AlCr4CuSe8 (No. 216), under uniaxial strain of -2% in the [110] direction by DFT (LDA) -> magnetic moment 0.86 Bohr magnetons per atom
Hg3Zn5S6Te2 (P3m1) by DFT-HSE06 -> calculated band gap 0.61 eV
Sr4Sb2Se (I4/mmm) by DFT-PBEsol -> V/N 37.9 Å³/atom
Mo3HfS6Te2 (No. 156) by HSE12s -> calculated band gap 0.00 eV